{"formula": "h-BN", "sg": "P63/mmc", "case": "B on N's site next to Mg on B's site, at the measured lattice, charge 0, spin 1/2, about C1 symmetry, nucleus: N with 3 B at 1.41 to 1.46 Å, 2.67 Å from the atom with the most spin", "xc": "r²SCAN on HSE06 geometries", "e²Qq/h (¹⁴N) [MHz]": 0.60, "spin-up minus spin-down electron count in the atom's Voronoi cell [electrons]": 0.031}
{"formula": "wurtzite AlN", "case": "ruthenium-for-aluminum substitution, charge -1, spin 1, about C3v symmetry, nucleus: N with 3 Al at 1.82 to 1.85 Å and 1 Ru at 2.12 Å, 2.12 Å from the atom with the most spin, mean of 3 alike", "xc": "r²SCAN on HSE06 geometries", "remark": "the ground state is unsure", "e²Qq/h (¹⁴N) [MHz]": 0.99, "spin-up minus spin-down electron count in the atom's Voronoi cell [electrons]": 0.113}
{"formula": "hexagonal GaN", "case": "pair made of a manganese-for-gallium substitution and a sulfur-for-nitrogen substitution, charge 0, spin 5/2, about Cs symmetry, nucleus: N with 3 Ga at 1.91 Å and 1 Mn at 2.03 Å, 2.03 Å from the atom with the most spin", "xc": "r²SCAN on HSE06 geometries", "e²Qq/h (¹⁴N) [MHz]": -1.65, "spin-up minus spin-down electron count in the atom's Voronoi cell [electrons]": 0.084}
{"formula": "beta-Si3N4", "case": "palladium-for-silicon substitution, charge 0, spin 1, about C1 symmetry, nucleus: N with 2 Si at 1.69 Å and 1 Pd at 1.95 Å, 1.95 Å from the atom with the most spin", "xc": "DFT-HSE06", "remark": "the ground state is unsure; the sign means little, as η is near 1", "e²Qq/h (¹⁴N) [MHz]": -2.15, "η": 0.97}